Q: What does HSE06 hybrid DFT give for Pb3(AsO4)2 [P21/c]?
A: The computed energy band gap is 4.69 eV.

Task: estimate the HSE06 hybrid DFT result for Al2Cs2As2O7 [#164].
Answer: computed energy band gap 5.52 eV